Simulation summary

HSE06 on r2SCAN geometries run on amorphous InGaZnO4, O atom (neighbours Ga at 1.79 Å (which has 4 O), Ga at 1.85 Å (3 O), Zn at 1.95 Å (4 O); 3.06 Å from the defect) at an O vacancy holding one H (charge 0; as H on metal; the missing O was bonded to 1 Ga and 2 Zn; nearest metals Zn at 1.8 Å, Ga at 1.9 Å, Zn at 2.0 Å, Zn at 2.7 Å and Zn at 3.3 Å) (remark: a learned potential made the glass; it may ionize in a larger cell; this form is never the stable one in HSE06) finished: s-like net spin within the atom's PAW radius = 0.009 electrons, n_p↑ − n_p↓ within the atomic PAW sphere = 0.036 electrons